Simulation summary

hydroxylated α-Al2O3(0001), with 15.3 bridging OH per nm², Al atom (in AlCl2; bonded to 2 Cl, and to 3 O of the surface) of the adsorbed product of the step O-H* + AlCl3 → O-AlCl2* + HCl, coverage 0.73 per nm² by HSE06 ΔSCF on r²SCAN+rVV10 geometries (remark: not checked against measurements; the product may have lower forms) => Al 2p3/2 binding energy shift relative to Al bonded to 3 Cl in gas-phase AlCl3 -4.03 eV